{"compound": "ReO2", "space_group": "C2/c", "method": "r2SCAN meta-GGA", "ΔE_f [eV atom⁻¹]": -1.44, "observed": "ReO2 (phase not stated): formation enthalpy -448.9 kJ/mol (298 K)"}